1. amorphous In-Ga-Zn oxide (In:Ga:Zn = 1:4:1), O vacancy (charge +1; the missing O was bonded to 2 Ga; nearest metals Ga at 1.9 Å, Ga at 2.4 Å, Zn at 2.7 Å, Ga at 2.9 Å and Zn at 3.0 Å): HSE06 on r²SCAN geometries (remark: not checked against measurements; a learned potential made the glass; this form is never the stable one in HSE06) rms width of the whole ESR spectrum from In, Ga and H hyperfine coupling 100.3 mT, standard deviation of the complete electron paramagnetic resonance line shape from hyperfine coupling to all indium, gallium and hydrogen nuclei but the single largest contributor 15.6 mT, normalized participation ratio of the spin density (~170-atom cell) 0.028
2. bare (0001)-oriented ruthenium surface, N atom (bonded to 3 H, and to Ru of the surface) of intact adsorbed NH3, θ = 0.99 nm⁻²: PBEsol ΔSCF on r²SCAN+rVV10 geometries (remark: not checked against measurements) nitrogen 1s core-electron binding energy shift (ΔCEBE) from N bonded to 3 H in gaseous NH₃, after addition of the work function of the surface without adsorbate -0.49 eV
3. wurtzite gallium(III) nitride, fluorine substituting for nitrogen, defect charge +2, concentration 1e20 cm⁻³, carrier-phonon scattering not included: r²SCAN + T-matrix and Boltzmann transport (remark: this method missed its lab check on dopants that give free carriers; the defect's scattering is probably a little low) κ_lat perpendicular to c at 300 K 120 W/m·K, κph(300 K) along c 113 W/m·K
4. monoclinic (P21/c) HfO2, clamped to the polar phase's (011) plane at +3% biaxial strain, in its own lowest orientation: PBEsol (remark: not checked against measurements) average clamped static dielectric constant 20.0, static permittivity normal to the film (at fixed strain, with its long axis at about 45° to the film's normal, its twofold axis in the film's plane and the normal within its obtuse angle) 20.6, mean high-frequency relative permittivity 5.17, smallest principal static relative permittivity, strain-clamped 16.6, intermediate principal static dielectric constant (strain-clamped) 21.5, largest principal static dielectric constant at fixed strain 21.9
5. reaction CoCp(CO)* → Co(CO)* + (Cp)* on Al/Co-terminated CoAl(110): optB88-vdW//rev-vdW-DF2 (remark: the same calculation in rev-vdW-DF2 missed its lab check; DFT didn't follow the whole path) ETS − EIS, with the adsorbed reactant as initial state 1.32 eV
6. product complex of the gas-phase silylation Cu(dmap)2 + SiH4 → Cu(SiH3)(dmap) + Hdmap, doublet; Hdmap: 1-dimethylamino-2-propanol, dmap: 1-dimethylamino-2-propoxide: ωB97X-D3(BJ) Cu-N bond length (bond that breaks during the reaction) 2.17 angstrom, MBO of the Cu–N bond that breaks in the reaction 0.37, H-Si bond length (bond that breaks during the reaction) 2.79 angstrom, MBO of the H–Si bond that breaks in the reaction 0.04, separation of the copper and silicon atoms between which the reaction forms a bond 2.35 angstrom, Cu-Si Mayer bond order (bond formed by the reaction) 0.90
7. elementary step SiClN(CH₃)₂* → N(CH₃)₂* + SiCl* on Si-terminated PtSi(011) (b < a < c setting): RPBE//rev-vdW-DF2 (remark: not checked against measurements) ΔE of reaction with adsorbates at infinite separation -0.14 eV
8. alpha-gallium(III) oxide [No. 167], fluorine substituting for oxygen, defect charge +1, concentration 1e20 cm⁻³, carrier-phonon scattering not included: PBEsol (partly with r²SCAN force constants) + T-matrix and Boltzmann transport (remark: the same calculation in r2SCAN missed its lab check on dopants that give free carriers; the defect's scattering is probably a little low) κ_lat perpendicular to c at 300 K 14.6 W/m·K, κph(300 K) along c 15.2 W/m·K
9. elementary step CH₃CH₂CH₂C* + * → CH₃CH₂CHC* + H* on CoSi₂(111) with Si termination: harmonic transition-state theory on r²SCAN+rVV10//rev-vdW-DF2 (remark: the same calculation in rev-vdW-DF2 missed its lab check on barriers) base-10 logarithm of the forward reaction rate constant in s⁻¹ at 200 °C 5.8, base-10 logarithm of the forward reaction rate constant in s⁻¹ at 300 °C 7.1, base-10 logarithm of the forward reaction rate constant in s⁻¹ at 400 °C 8.0, log10 of the reverse rate constant in s⁻¹ at 300 °C, per site at unit coverages 4.4
10. surface reaction CHCCHCHCCH(ads) + O(ads) → CHCCHCHCC(ads) + OH(ads) on Mo(111): r²SCAN+rVV10//rev-vdW-DF2 (remark: the same calculation in rev-vdW-DF2 missed its lab check) ΔE‡ from the separately adsorbed reactants 1.28 eV
11. interstitial H in the coincidence interface between Ta-terminated WC-type TaN(0001) and Si-terminated CoSi₂(111), one impurity atom per 0.86 nm², near-coincidence match of 7:12 surface cells, in-plane rotation 10.9°, misfit accommodated by straining TaN -2.2% and -2.2%: RPBE (remark: not checked against measurements; an idealized interface, with no sites tried inside the TaN) interstitial segregation energy from bulk CoSi₂ at the lowest-energy segregation site (negative if exothermic) -1.18 eV
12. clean amorphous InGaZnO₄ with adsorbed XeF₂, coverage 0.86 × 10¹⁴ cm⁻², molecular state: r²SCAN+rVV10 (remark: one small patch, and a learned potential made the glass; at best metastable, as a reacted form is lower in r2SCAN+rVV10) net charge of the adsorbed species by Bader partitioning -0.03 e, vacuum energy level shift on adsorption -0.40 eV
13. gas-phase reaction AlCl2(NMe2) → AlCl2 + NMe2: a collision-limit estimate on PBE0-D3(BJ) (remark: not checked against measurements) log10 of the upper limit to the high-pressure-limit rate constant (s⁻¹) at 200 °C -20.8, log10 of the upper limit to the high-pressure-limit rate constant (s⁻¹) at 300 °C -13.8, log10 of the upper limit to the high-pressure-limit rate constant (s⁻¹) at 400 °C -8.9
14. gaseous OsH, name: osmium monohydride: ωB97M-V//ωB97X-D3(BJ) (remark: not checked against measurements; a ground state's spin is unsure) adiabatic EA 0.76 eV, vertical detachment energy (VDE) of the anion 0.75 eV
15. the intermediate in the aqueous cleavage of the Si-O bond of Si(OH)2-O in the ring Si(OH)2O(Si(OH)2O)2 (a cluster model of strained SiO2) by H3PO4, 3 further explicit waters, etchant at 1 mol/L, associative path; at this point: adduct: B3LYP-D4/C-PCM length of the Si–O bond to the leaving group 1.662 angstrom
16. gas-phase reaction Ag(C5Me5) → Ag + C5Me5: a collision-limit estimate on r²SCAN-D4//PBE0-D3(BJ) (remark: not checked against measurements) log10 of the upper limit to the high-pressure-limit rate constant (s⁻¹) at 200 °C 5.1, log10 of the upper limit to the high-pressure-limit rate constant (s⁻¹) at 300 °C 7.2, log10 of the upper limit to the high-pressure-limit rate constant (s⁻¹) at 400 °C 8.7
17. an antiparallel bilayer of BN in Ab Cb stacking, sites lettered from the bottom, anions in capitals: optB86b-vdW (remark: not checked against measurements) VBM relative to the vacuum level above -5.983 eV, energy of the conduction band bottom with the top-side vacuum level set to zero -1.884 eV
18. β-Ga2O3 (C2/m) with I on 2.78% of the O sites (1.6×10²¹ cm⁻³), periodic array of neutral dopants, site beside 3 Ga (1 of them tetrahedral), at the undoped r2SCAN lattice, no spin-orbit coupling: r²SCAN (remark: not checked against measurements; forms that distort the whole host were lower; the valence band edge is ill-defined) theoretical mean energy of the I p level in the gap (above the valence band edge) 0.51 eV, theoretical bottom of the I p level in the gap (above the valence band edge) 0.13 eV, theoretical top of the I p level in the gap (above the valence band edge) 0.81 eV, fractional occupation of the I p impurity level within the gap 100 %, share on I of the I p level in the gap 37 %
19. amorphous Cu65P35, melt-quenched, atoms at rest: LDA + Kubo-Greenwood on PBEsol geometries (remark: the same calculation in r2SCAN missed its lab check on glasses; a learned potential made the glass) ρ0 217 micro-ohm cm
20. amorphous Ga-Zn oxide (Ga:Zn = 1:1), Ga atom (neighbours O at 1.81, 1.83, 1.86 and 1.98 Å; nearest metal Zn at 2.98 Å; 2.7 Å from the defect) at interstitial H (charge +1; as a hydroxyl; nearest metals Zn at 2.4 Å, Zn at 2.4 Å, Zn at 2.5 Å, Ga at 2.6 Å and Ga at 2.7 Å): LAK on r²SCAN geometries (remark: such values missed their lab check; a learned potential made the glass; includes a lasting rearrangement of the glass) quadrupole interaction constant C_Q of the ⁷¹Ga nucleus 25.2 MHz, quadrupole asymmetry parameter η 0.74
21. amorphous InGaZnO_x (In/Ga/Zn molar ratio 5/1/6), O atom (bonded to 1 In and 3 Zn; 3.76 Å from the defect) at an O vacancy (charge 0; the missing O was bonded to 2 In and 2 Zn; nearest metals In at 1.6 Å, Zn at 1.8 Å, Zn at 2.1 Å, In at 2.3 Å and Ga at 3.7 Å): r²SCAN (remark: not checked against measurements; a learned potential made the glass; with the core hole its sign may differ) initial-state chemical shift of the O 1s binding energy from its mean in the defect-free film -0.03 eV, defect-induced initial-state shift in the O 1s binding energy of the same atom -0.29 eV
22. Si(111) with one H on each top Si atom, etch step (*Si)2Si(OH)2 + H2O(g) + H2O(g) → (*Si)Si(OH)3 + *SiH + H2O(g) (H2O breaking the Si-Si back bond, with a second H2O as the proton's relay; once the site has reacted with 1 H2O), 1.15 nm² surface cell: rev-vdW-DF2//r²SCAN+rVV10 (remark: not checked against measurements) co-adsorption energy of both molecules before reaction (negative if bound) -0.95 eV
23. gaseous Ru(C2H4)(CO)2, name: dicarbonyl(ethylene)ruthenium: B2GP-PLYP-D3(BJ)//ωB97X-D3(BJ) (remark: not checked against measurements; an electronic state is unsure) EA_v 0.73 eV
24. aqueous-phase reaction of F⁻ with Ge(SiH₃)₂F-H (SiGe cluster model) that breaks the Ge-H bond, extra explicit waters: 3, etchant: 1 M, mechanism: associative: r²SCAN-D4/SMD//B3LYP-D4 (remark: this method missed its lab check; ωB97M-V's barriers for Ge and SiGe are far above those from measured etch rates) largest free energy barrier at 25 °C measured from the reactants or any preceding minimum 126.4 kJ mol⁻¹, log10 of the pseudo-first-order Eyring rate constant per bond in s⁻¹ at 25 °C and 1 mol/L etchant -9.4